Computed values

PBEsol run on Al, (001) slab, about 12 Å thick, with nickel in place of the outermost aluminum finished: work function = 4.5 eV
r2SCAN run on Ta₂C(10-10) surface (P-31m), 12.4 Å thick layer finished: surface energy = 3.5 J/m²
LDA run on CaCo₂As₂(100) surface (P4/nmm), 6.1 Å thick layer finished: magnetic moment = 0.0 μB per atom
PBEsol run on V₂MnSn₅Si (C2) finished: density = 7.954 g/cm³, mean distance to the nearest neighbour = 2.691 Å, lattice constant a = 5.148 Å, lattice constant b = 8.872 Å, lattice constant c = 7.117 Å, β of the conventional cell = 90.55 °
PET-OMAD-S (machine-learned potential) run on ZrTi₂Nb₂N₅(110) surface (I4mm), 4.4 Å thick layer finished: surface energy = 1.2 J/m²
HSE06 run on FeNiGa₂ (P4/mmm), Si-for-Ga substitution, 1 in every 16 substituted finished: density of states within about 0.4 eV of the Fermi level = 0.218 states/eV per atom
PET-MAD-S 1.6 (machine-learned potential) run on AuAsTe (P2₁/c) finished: formation energy = 0.0 eV per atom
rVV10 run on Sn₅S₆Se₄ (C2/m), 2D slab, 2-layer-thick film finished: electron affinity = 5.5 eV
PET-MAD-S 1.6 (machine-learned potential) run on Y₄PtAl₃ (Pmm2), Cu-for-Pt substitution, 1 in every 4 substituted finished: substitution energy = 2.3 eV
HSE12s run on Hf3Ti4N7 (I4mm), C substituting for N (site 1 of 7), 14.3% C finished: density of states within about 0.4 eV of the Fermi level = 0.273 states/eV per atom
LDA run on zincblende HgSe, Zn-for-Hg substitution, 1 in every 16 substituted finished: calculated gap between filled and empty levels = 0.000 eV
r2SCAN run on CaF2-type CoSi₂, Ir-for-Co substitution, 1 in every 8 substituted finished: substitution energy = -0.2 eV